{"compound": "Ag3 Ni1 Sc4", "space_group": "P4/mmm", "system": "temperature: 1200", "method": "PET-MAD", "thermal expansion anisotropy (α_max − α_min along the cell axes) from 300 K to 1200 K in MD with a universal potential [ppm/K]": 1.4}
{"compound": "Sc3Cu4Si4", "space_group": "Immm", "system": "temperature: 1200", "method": "PET-MAD", "thermal expansion anisotropy (α_max − α_min along the cell axes) from 300 K to 1200 K in MD with a universal potential [ppm/K]": 2.6}
{"compound": "Fe3 Mn1 Ti2", "space_group": "P6₃/mmc", "system": "temperature: 1200", "method": "PET-OMat", "thermal expansion anisotropy (α_max − α_min along the cell axes) from 300 K to 1200 K in MD with a universal potential [ppm/K]": 2.9}
{"compound": "Ge1 La1 Ru1", "space_group": "P4/nmm", "system": "temperature: 1200", "method": "PET-MAD", "thermal expansion anisotropy (α_max − α_min along the cell axes) from 300 K to 1200 K in MD with a universal potential [ppm/K]": 7.1}